DFT results

Crystal, Space group, Theory, Result
americium arsenate, I4₁/a, r2SCAN, O NQCC (absolute value) 8.39 MHz; highest-frequency O NQR line 2.49 MHz
Ti₅Zn₃, P4/mmm, r2SCAN, Ti 3d orbital occupancy per atom 3.1; occupied Ti 3d band centre relative to EF -1.45 eV; Zn 3d orbital occupancy per atom 9.9; occupied Zn 3d band centre relative to EF -7.35 eV